[DFT (r2SCAN)] β-Si3N4 (space group P63/m), Mg on Si's site, charge -1, Cs symmetry, atom: the defect's Mg, with 4 N as neighbours: largest principal self-force constant with all other atoms frozen = 22.6 eV/Å², on-site IFC (intermediate axis, other atoms fixed) = 18.9 eV/Å², on-site force constant along the softest direction (all other atoms fixed) = 13.0 eV/Å²
[DFT (r2SCAN)] β-Ga2O3 (space group C2/m), Li on Ga's site next to interstitial H, charge +1, at a 4-fold site of Ga, Cs symmetry, atom: the defect's H, with 1 O as neighbours (remark: further local modes may be missing): largest principal self-force constant with all other atoms frozen = 46.7 eV/Å², on-site IFC (intermediate axis, other atoms fixed) = 2.66 eV/Å², on-site force constant along the softest direction (all other atoms fixed) = 1.74 eV/Å², EZP(H) − EZP(D) in the harmonic approximation = 89 meV
[DFT (r2SCAN)] sapphire (Al₂O₃), (Oᵢ + C_{Al}) complex, charge +2, C1 symmetry, atom: the defect's O, with 1 O and 1 C as neighbours: largest principal self-force constant with all other atoms frozen = 38.4 eV/Å², on-site IFC (intermediate axis, other atoms fixed) = 28.8 eV/Å², on-site force constant along the softest direction (all other atoms fixed) = 7.71 eV/Å²
[DFT (r2SCAN)] 4H-SiC, (Vac_{C} + Si_{C}) complex, 4H polytype, charge +2, C1 symmetry, atom: the defect's Si, with 4 Si as neighbours: largest principal self-force constant with all other atoms frozen = 28.0 eV/Å², on-site IFC (intermediate axis, other atoms fixed) = 25.7 eV/Å², on-site force constant along the softest direction (all other atoms fixed) = 22.1 eV/Å²
[DFT (r2SCAN)] diamond cubic Si (space group Fd-3m), S on Si's site next to interstitial N, charge +1, Cs symmetry, atom: the defect's S, with 3 Si as neighbours: largest principal self-force constant with all other atoms frozen = 10.0 eV/Å², on-site IFC (intermediate axis, other atoms fixed) = 9.01 eV/Å², on-site force constant along the softest direction (all other atoms fixed) = 4.70 eV/Å²
[DFT (r2SCAN)] bixbyite In2O3 (space group Ia-3), C on O's site next to Mo on In's site, charge +1, C1 symmetry, atom: the defect's C, with 1 Mo, 3 In and 2 O as neighbours: largest principal self-force constant with all other atoms frozen = 39.3 eV/Å², on-site IFC (intermediate axis, other atoms fixed) = 8.69 eV/Å², on-site force constant along the softest direction (all other atoms fixed) = 7.15 eV/Å²
[DFT (r2SCAN)] m-HfO₂, (Si_{Hf} + N_{O}) complex, charge -1, at a 4-fold site of O, C1 symmetry, atom: the defect's Si, with 3 O and 1 N as neighbours: largest principal self-force constant with all other atoms frozen = 37.5 eV/Å², on-site IFC (intermediate axis, other atoms fixed) = 36.5 eV/Å², on-site force constant along the softest direction (all other atoms fixed) = 26.3 eV/Å²
[DFT (r2SCAN)] monoclinic InGaZnO₄ (space group #10), (N_{O} + Li_{Zn}) complex, Ga and Zn ordered in rows, charge +3, C1 symmetry, atom: the defect's N, with 2 O and 1 Li as neighbours (remark: further local modes may be missing): largest principal self-force constant with all other atoms frozen = 40.5 eV/Å², on-site IFC (intermediate axis, other atoms fixed) = 24.3 eV/Å², on-site force constant along the softest direction (all other atoms fixed) = 5.12 eV/Å²
[DFT (r2SCAN)] diamond-cubic Ge, N_{Ge}, at the measured lattice, charge 0, Td symmetry, atom: the defect's N, with 4 Ge as neighbours (remark: the cell may be too small; may depend on the cell's size and k-points): largest principal self-force constant with all other atoms frozen = 6.03 eV/Å², on-site IFC (intermediate axis, other atoms fixed) = 6.00 eV/Å², on-site force constant along the softest direction (all other atoms fixed) = 5.97 eV/Å²
[DFT (r2SCAN)] wurtzite AlN (space group P63mc), interstitial H next to interstitial N, charge 0, C1 symmetry, atom: the defect's N, with 1 H, 1 N and 2 Al as neighbours: largest principal self-force constant with all other atoms frozen = 47.0 eV/Å², on-site IFC (intermediate axis, other atoms fixed) = 42.9 eV/Å², on-site force constant along the softest direction (all other atoms fixed) = 19.9 eV/Å²
[DFT (r2SCAN)] wurtzite ZnO (space group P63mc), Ag on Zn's site next to interstitial H, charge 0, Cs symmetry, atom: the defect's H, with 1 O and 1 Ag as neighbours: largest principal self-force constant with all other atoms frozen = 39.8 eV/Å², on-site IFC (intermediate axis, other atoms fixed) = 1.84 eV/Å², on-site force constant along the softest direction (all other atoms fixed) = 1.78 eV/Å², EZP(H) − EZP(D) in the harmonic approximation = 83 meV
[DFT (r2SCAN)] Si2N2O (space group Cmc21), P on Si's site, charge +1, C1 symmetry, atom: the defect's P, with 1 O and 3 N as neighbours: largest principal self-force constant with all other atoms frozen = 53.1 eV/Å², on-site IFC (intermediate axis, other atoms fixed) = 49.5 eV/Å², on-site force constant along the softest direction (all other atoms fixed) = 48.2 eV/Å²
[DFT (r2SCAN)] ZB GaAs, (Hᵢ + Si_{Ga}) complex, charge 0, C3v symmetry, atom: the defect's H, with 1 Si as neighbours: largest principal self-force constant with all other atoms frozen = 13.1 eV/Å², on-site IFC (intermediate axis, other atoms fixed) = 2.92 eV/Å², on-site force constant along the softest direction (all other atoms fixed) = 2.92 eV/Å², EZP(H) − EZP(D) in the harmonic approximation = 66 meV
[DFT (r2SCAN)] rock-salt MgO, (Hᵢ + B_{Mg}) complex, charge +2, Cs symmetry, atom: the defect's H, with 1 O as neighbours: largest principal self-force constant with all other atoms frozen = 44.1 eV/Å², on-site IFC (intermediate axis, other atoms fixed) = 3.10 eV/Å², on-site force constant along the softest direction (all other atoms fixed) = 1.73 eV/Å², EZP(H) − EZP(D) in the harmonic approximation = 89 meV
[DFT (r2SCAN)] alpha-quartz SiO₂ (space group #154), (Zr_{Si} + N_{O}) complex, charge +2, C1 symmetry, atom: the defect's N, with 1 O, 1 Si and 1 Zr as neighbours: largest principal self-force constant with all other atoms frozen = 55.6 eV/Å², on-site IFC (intermediate axis, other atoms fixed) = 19.8 eV/Å², on-site force constant along the softest direction (all other atoms fixed) = 6.17 eV/Å²
[DFT (r2SCAN)] monoclinic ZrO₂, (Hᵢ + N_{O}) complex, charge +2, at a 3-fold site of O, C1 symmetry, atom: the defect's H, with 1 N as neighbours: largest principal self-force constant with all other atoms frozen = 39.9 eV/Å², on-site IFC (intermediate axis, other atoms fixed) = 7.31 eV/Å², on-site force constant along the softest direction (all other atoms fixed) = 2.16 eV/Å², EZP(H) − EZP(D) in the harmonic approximation = 96 meV
[DFT (r2SCAN)] hafnon (HfSiO₄), (P_{Si} + Al_{Si}) complex, charge 0, Cs symmetry, atom: the defect's P, with 4 O as neighbours: largest principal self-force constant with all other atoms frozen = 74.4 eV/Å², on-site IFC (intermediate axis, other atoms fixed) = 57.2 eV/Å², on-site force constant along the softest direction (all other atoms fixed) = 55.8 eV/Å²
[DFT (r2SCAN)] 2H-MoS2 (space group P63/mmc), F on S's site next to interstitial H, 2H polytype, at the measured lattice, charge 0, Cs symmetry, atom: the defect's H, with 1 Mo and 1 F as neighbours: largest principal self-force constant with all other atoms frozen = 16.2 eV/Å², on-site IFC (intermediate axis, other atoms fixed) = 2.36 eV/Å², on-site force constant along the softest direction (all other atoms fixed) = 1.48 eV/Å², EZP(H) − EZP(D) in the harmonic approximation = 63 meV
[DFT (r2SCAN)] alpha-GaN, (Fᵢ + Vac_{Ga}) complex, charge -2, Cs symmetry, atom: the defect's F, with 1 N as neighbours: largest principal self-force constant with all other atoms frozen = 27.4 eV/Å², on-site IFC (intermediate axis, other atoms fixed) = 1.75 eV/Å², on-site force constant along the softest direction (all other atoms fixed) = 1.52 eV/Å²
[DFT (r2SCAN)] h-BN, (Hᵢ + B_{N}) complex, at the measured lattice, charge -1, Cs symmetry, atom: the defect's B, with 1 H and 3 B as neighbours: largest principal self-force constant with all other atoms frozen = 48.8 eV/Å², on-site IFC (intermediate axis, other atoms fixed) = 47.7 eV/Å², on-site force constant along the softest direction (all other atoms fixed) = 15.0 eV/Å²
[DFT (r2SCAN)] cubic C (space group #227), (Hᵢ + Al_{C}) complex, charge 0, Cs symmetry, atom: the defect's H, with 1 C and 1 Al as neighbours: largest principal self-force constant with all other atoms frozen = 28.7 eV/Å², on-site IFC (intermediate axis, other atoms fixed) = 16.2 eV/Å², on-site force constant along the softest direction (all other atoms fixed) = 3.52 eV/Å², EZP(H) − EZP(D) in the harmonic approximation = 103 meV